Calculated properties

m-HfO2, complex of Sn at the Hf position and an O vacancy (Sn(Hf)–V(O)), charge -2, on the O site with 3 Hf at 2.04 to 2.14 Å, atom: O with 2 Hf at 1.98 to 2.08 Å and 1 Sn at 2.16 Å, 2.2 Å from the defect
functional: r2SCAN
remark: the vacancy's electrons may be shared out unevenly
ground-state Bader charge of O: -1.29 e
defect-induced change in the Bader charge on oxygen: 0.00 e

α-cristobalite SiO2(101) slab with single (Q3) silanols at a coverage of 4.9 nm⁻², surface O atom (bonded to H and Si, and to Cr of the adsorbate; donating an H bond to O; 0.3 Å below the adsorbate-free surface's top heavy atom) beside the adsorbed product of the step Cr(CO)6 → Cr(CO)5* + CO, surface coverage 0.61 nm⁻²
functional: r²SCAN on r²SCAN+rVV10 geometries
remark: the product may have lower forms
ground-state Bader charge of O: -1.48 e
final-state Bader charge of O, including the core-hole charge: -0.92 e

hydroxylated (0001) surface of hexagonal La2O3 with 10.0 OH groups per nm², surface O atom (bonded to 2 H and La; donating an H bond to O; 0.7 Å above the adsorbate-free surface's top heavy atom) beside reacted SiHCl3 (split into Cl2HSi (on O) and Cl (on La)), surface coverage 0.83 nm⁻²
functional: r²SCAN on r²SCAN+rVV10 geometries
remark: one of several forms of this termination; the surface is metastable, as it has a lower form; other products may be lower
ground-state Bader charge of O: -1.33 e

bare monoclinic ZrO2(001), surface O atom (bonded to H and 2 Zr; 0.2 Å below the adsorbate-free surface's top heavy atom) beside reacted EtSH (split into C2H5S (on Zr) and H (on O)), coverage 0.93 per nm²
functional: r²SCAN on r²SCAN+rVV10 geometries
remark: the surface is metastable, as it has a lower form; other products may be lower
ground-state Bader charge of O: -1.35 e
final-state Bader charge of O, including the core-hole charge: -0.85 e